## triclinic CsSnTe2S (P-1), Cs-site K, x_K = 12.5%
r2SCAN results
lattice parameter a: 7.376 Å
b-axis lattice constant: 8.112 Å
lattice parameter c: 8.200 Å
average bond length at the dopant site (2 nearest neighbors): 3.288 Å
relative change in volume per atom: -0.754 %

## Ta3NbV2N3 (P1)
MACE-MPA-0 (machine-learned potential) results
formation enthalpy: -0.86 eV per atom

## hexagonal TaVB4 (P6/mmm), (11-20) surface, d_slab = 4.6 Å
PBEsol+DMFT results
maximum long-time d-shell magnetic moment in the paramagnetic phase: 0.159 μ_B
max. d-shell μ_inst: 1.801 μ_B
quasiparticle mass renormalization: 1.102

## triclinic Zn4SiGe3O12 (P-1)
r2SCAN results
m_e*: 0.27 m_e

## ZrTa2C (Cmmm)
PBEsol+SOC results
calculated energy gap: 0.00 eV

## tetragonal CaZn2GaAl (I-4m2), Zn-site Cd, 1/10 substitution
PBEsol results
substitution energy E_sub: 0.36 eV

## tetragonal Ti3Sb (I4/mmm), neutral Ti monovacancy (site 2 of 2), calculated in a cell of 36 atoms
PBEsol results
DOS near E_F (about ±0.4 eV): 1.324 states/eV per atom
total magnetic moment per cell: 0.001 μ_B
maximum local spin moment: 0.000 μ_B

## rhombohedral LiSnAs (R-3m), (10-11) surface, d_slab = 10.8 Å
HSE06 results
valence band maximum below the vacuum level: 3.97 eV